First-principles data

We ran DFT-PBEsol on the In_4 cluster on α-cristobalite SiO<sub>2</sub>(101) (2.4 OSiMe3/nm², 2.4 OH/nm²) (unreacted with the surface) (remark: the same calculation in r2SCAN+rVV10 missed its lab check; may include a change of the surface itself; an atom lies within the surface; the flat form isn't level) and found that its E<sub>upright</sub>/heaped − E<sub>flat</sub> is 0.00 eV.
We ran RPBE on a 4-atom Pd cluster on Pt(111) (unreacted with the surface) (remark: the same calculation in r2SCAN+rVV10 missed its lab check) and found that its E<sub>upright</sub>/heaped − E<sub>flat</sub> is 0.86 eV.